{"formula": "hydroxylated α-Al2O3 (0001) facet with bridge-bonded OH at a surface concentration of 15.3/nm²", "case": "F atom (in F5Mo; bonded to Mo) of the adsorbed product of the step O-H* + MoF6 → O-MoF5* + HF, coverage 0.73 per nm²", "xc": "r2SCAN+rVV10", "remark": "the product may have lower forms", "F–Mo bond length [angstrom]": 1.88, "height above the topmost non-hydrogen atom of the adsorbate-free surface [angstrom]": 4.2}
{"formula": "gaseous NMe3", "case": "name: trimethylamine", "xc": "binary-encounter-Bethe (BEB) theory on Hartree-Fock orbitals with an ωB97M-V threshold", "remark": "not checked against measurements", "incident electron energy at maximum ionization cross section [eV]": 76}
{"formula": "clean (110) surface of NiAl", "case": "surface Al atom (bonded to 6 Ni and 2 Al, and to N of the adsorbate; 0.4 Å above the adsorbate-free surface's top heavy atom; one of 2 alike) beside intact adsorbed Ti(NMe2)4, coverage 1.08 per nm²", "xc": "r2SCAN+rVV10", "shortest Al–Ni bond length [angstrom]": 2.51, "longest Al–Ni bond length [angstrom]": 2.81, "min. Al-Al bond distance [angstrom]": 2.88, "d_max(Al–Al) [angstrom]": 2.90, "interatomic distance of the Al-N bond (substrate to adsorbate) [angstrom]": 1.99}
{"formula": "(0001) face of ruthenium with 25% of its hcp hollows filled by oxygen in a 2×2 superstructure", "case": "Pt atom (in C9H15Pt; bonded to 8 C) of the adsorbed product of the step Pt(MeCp)Me3 → C9H15Pt* + H* (Pt(MeCp)Me3 dissociates at a C-H bond of the ring's methyl), coverage 0.99 per nm²", "xc": "r2SCAN ΔSCF on r2SCAN+rVV10 geometries", "remark": "its lab check passed, but had no case like this; its calibration, in a metal, may not carry over; the product may have lower forms; less sure for a transition metal in a compound", "Pt 4f7/2 BE (vs. EF, one-point calibration to experiment) [eV]": 73.43}
{"formula": "α-quartz SiO2(0001) with 9.7 geminal silanols per nm²", "case": "etch step (*O)2SiF(OH) + HF(g) + NH3(g) → (*O)2SiF2 + H2O(g) + NH3(g) (HF replacing OH, with NH3 as the proton's relay), 1.44 nm² cell", "xc": "HSE06-D3(BJ)//r2SCAN+rVV10 with a CCSD(T) cluster correction", "remark": "not checked against measurements", "overall reaction energy (isolated reactants to isolated products) [eV]": 0.09, "ΔE (separated reactants → adsorbed products) [eV]": -0.62, "E_des (both gaseous products together) [eV]": 0.71}
{"formula": "product complex of the gas-phase silylation Al(CH3CH(CH3)O)(CH3)2 + Si2H6 → Al(CH3CH(CH3)O)(SiH3)(CH3) + SiH3CH3", "case": "singlet", "xc": "PBE0-D3(BJ)//ωB97X-D3(BJ)", "remark": "not checked against measurements", "298 K enthalpy referenced to the isolated reactants [kJ mol⁻¹]": -30.5}
{"formula": "amorphous InGaZnO4 (cooled at 3 K/ps)", "case": "Zn atom (bonded to 4 O; 2.71 Å from the defect) at an O vacancy (charge +2; the missing O was bonded to 1 Ga and 2 Zn; nearest metals Ga at 2.0 Å, Zn at 2.1 Å, Zn at 2.7 Å, Ga at 3.1 Å and Ga at 3.1 Å)", "xc": "r2SCAN", "remark": "such values missed their lab check; a learned potential made the glass; the structure isn't a minimum in HSE06; includes a lasting rearrangement of the glass", "QCC C_Q for Zn-67 [MHz]": 32.9, "η (EFG)": 0.76}
{"formula": "homogeneous gas reaction MoOCl4 + H2O → Mo(OH)2Cl4 (addition route)", "xc": "ωB97X-D3(BJ)", "H–O distance in the product (broken bond) [angstrom]": 4.07, "Mayer bond order of the broken H-O bond in the product": 0.00, "r(Mo–O) for the bond formed in the product [angstrom]": 1.82, "Mayer bond order of the new Mo-O bond in the product": 1.26, "r(H–O) for the bond formed in the product [angstrom]": 0.97, "Mayer bond order of the new H-O bond in the product": 0.92}
{"formula": "Si2N2O", "sg": "Cmc21", "case": "pair made of an oxygen antisite on the nitrogen site and a nitrogen antisite on the oxygen site, charge 0, C1 symmetry, local vibrational mode: the highest of 2, an asymmetric Si-N-Si stretch", "xc": "PBEsol at r2SCAN's lattice", "remark": "its lab check passed, but had no case like this", "vibrational frequency in the harmonic approximation [cm⁻¹]": 1321}
{"formula": "dimerized Si(100)-(2×1) surface saturated with one Cl atom per dimer atom", "case": "reaction Cl* + AsH3 → AsH2* + HCl, 1.18 nm² cell", "xc": "r2SCAN+rVV10", "remark": "not checked against measurements", "overall reaction energy, separated reactants to separated products [eV]": 0.32}
{"formula": "Ge(001)-(2×1) with all other surface sites capped by H", "case": "reaction C2H4(g) → C2H4* (addition to dangling bonds; one C atom bonds to each site) at the two atoms of one dimer (bare Ge and bare Ge), 2.56 nm² cell", "xc": "RPBE//r2SCAN+rVV10", "remark": "r2SCAN+rVV10 missed its lab check on barriers", "surface reaction barrier from the adsorbed reactant, E_act [eV]": 0.24, "apparent barrier referenced to separated reactants [eV]": 0.17, "backward reaction barrier [eV]": 0.88}
{"formula": "In-Ga-O in the amorphous phase (In:Ga at. ratio 3:1)", "case": "In atom (bonded to 5 O; to 6 O without the defect; 3.18 Å from the defect) at interstitial H (charge +1; as a hydroxyl; nearest metals Ga at 2.5 Å, In at 2.7 Å, Ga at 2.9 Å, Ga at 3.2 Å and In at 3.2 Å)", "xc": "LAK on r2SCAN geometries", "remark": "such values missed their lab check, which had only other elements; a learned potential made the glass", "¹¹⁵In NQCC (C_Q) [MHz]": -196}
{"formula": "bare Cu(111)", "case": "reaction HfI4 → HfI3* + I* at a full inhibitor layer of butanethiol (bound by BuSH → C4H9S* + ½ H2; 6.1 per nm²), 1.48 nm² cell, gas at 10 Pa", "xc": "transition-state theory on optB88-vdW//r2SCAN+rVV10", "remark": "not checked against measurements; a higher saddle may lie on the way; a product has no bond to the surface, and might desorb; an inhibitor lifts off the surface, over an unknown barrier; an unconfirmed saddle; includes a rearrangement of the surface; the inhibitors move aside, over an unknown barrier; with estimated vibrations", "base-10 logarithm of the reverse rate coefficient in s⁻¹ at 250 °C": -6.2}
{"formula": "electron-impact fragmentation of Rh(SiH3)(CO) gas into the anion Rh(SiH3)⁻ and the cation CO⁺", "xc": "CCSD(T)//ωB97X-D3(BJ)", "remark": "not checked against measurements; some of this molecule's thresholds have a large triples correction", "thermochemical threshold at 0 K [eV]": 14.69}
{"formula": "Si0.5Ge0.5(100)-(2×1) with one H per dimer atom", "case": "etch step (*Ge)(*GeH)(*Si)SiH + HF(g) + HF(g) → (*Ge)(*GeH)(*Si)SiF + HF(g) + H2(g) (HF replacing H, with a second HF as the proton's relay), at a site where one Si atom starts bonded to H at 1.49, Si at 2.36, Ge at 2.40, Ge at 2.45 Å, 1.22 nm² cell", "xc": "r2SCAN+rVV10", "remark": "one random arrangement of the alloy", "r(Si-F) at the TS, bond formed [angstrom]": 2.02, "r(F-H) at the TS, bond formed [angstrom]": 1.11, "H-H distance at the transition state (a bond that the reaction forms) [Å]": 0.92, "F–H distance at the saddle point, shorter of two bonds broken by the reaction [angstrom]": 1.18, "F–H distance at the saddle point, longer of two bonds broken by the reaction [angstrom]": 1.27, "Si-H separation at the saddle point (bond broken in the reaction) [angstrom]": 1.69}
{"formula": "bromellite (BeO)", "case": "lithium interstitial defect, charge +1", "xc": "PBEsol", "lithium–beryllium separation for the 4th to 6th closest neighbouring beryllium atoms [angstrom]": 2.17, "radial spring constant between lithium and the 4th to 6th closest beryllium atoms [eV/Å²]": 3.3}